| formula | symmetry | case | theory | result |
|---|---|---|---|---|
| Ag₂GeTe₃ | Imm2, orthorhombic | - | r²SCAN+rVV10 | density 6.03 g/cm³; energy above competing phases 21 meV/atom; cohesive energy 3.03 eV/atom; states at Fermi level 0.17 per eV per atom |
| Mg4ZnO5 | I4/m | - | HSE06 | calculated band gap 5.09 eV |
| Ba₂MgH₆ | P3̄m1, trigonal | - | HSE06 | calculated least direct gap 3.98 eV; calculated band gap with spin-orbit coupling 3.89 eV; density 4.02 g/cm³; energy above competing phases -21 meV/atom |
| Cu₂GaBSe₄ | I4̄, tetragonal | - | PBEsol, with HSE06's band energies | acoustic phonons' share of the electrons' resistance, to the nearest 5% 5 %; momentum relaxation time of electrons 140 fs; electron mobility from full matrix elements, along the best axis 1500 cm²/(V s); size of the Seebeck coefficient with 10¹⁸ electrons per cm³, by that model 230 μV/K; electrons' density-of-states mass on HSE06's bands 0.16 mₑ; electron mobility in the basal plane, where the crystal is tetragonal, trigonal or hexagonal 1500 cm²/(V s) |
| Cd₂CP₂O₆Cl₂·5H₂O | P1̄, triclinic | - | r²SCAN+rVV10 | highest vibration at Γ, without the longitudinal shift 3759 cm⁻¹; strongest Raman line between 120 and 400 cm⁻¹ 369 cm⁻¹; scattering efficiency of the strongest Raman line between 120 and 400 cm⁻¹ 23.2 10⁻⁹ per cm and steradian; share of the strongest Raman line between 120 and 400 cm⁻¹ in the spectrum's area 5 %; scattering efficiency of all the Raman lines between 120 and 400 cm⁻¹, longitudinal ones aside 123.4 10⁻⁹ per cm and steradian |
| BaGa₂O₄ (barium gallate) | P2₁/m, monoclinic | - | Boltzmann equation in r²SCAN | share of the lattice thermal conductivity that is tunnelling between modes at 300 K by the Boltzmann equation in r2SCAN 7.86 %; ratio of the best direction's lattice thermal conductivity to the worst's at 300 K by the Boltzmann equation in r2SCAN 2.24; lattice thermal conductivity in r2SCAN at 300 K in the worst direction 3.55 W/(m K); mean width of the phonons, as a share of their frequency, at 300 K by the Boltzmann equation in r2SCAN 3.10 %; mean lattice thermal conductivity at 300 K by the Boltzmann equation in r2SCAN 5.82 W/(m K) |
| BiIn₄Te₃ | Pm3̄m, cubic | spin-orbit: if heavy | the Boltzmann equation for a metal (on r²SCAN's electron-phonon coupling, with PBEsol's spin-orbit correction) | phonon-limited resistivity at 300 K 24.04 μΩ cm; phonon-limited resistivity at 300 K along the best direction in r2SCAN, with any correction for spin-orbit coupling 24.04 μΩ cm; ratio of the highest to the lowest resistivity by direction in r2SCAN, with any correction for spin-orbit coupling 1.00; mean free path of electrons at 300 K in r2SCAN, with any correction for spin-orbit coupling 6.7 nm; Drude lifetime of the electrons at 300 K in r2SCAN, with any correction for spin-orbit coupling 6.2 fs; resistivity at 300 K of a square wire 8 nm wide in r2SCAN, with any correction for spin-orbit coupling 34.9 μΩ cm |
| Hf₃InN | Pm3̄m, cubic | (110)-oriented surface | r2SCAN | surface energy 1.70 J/m² |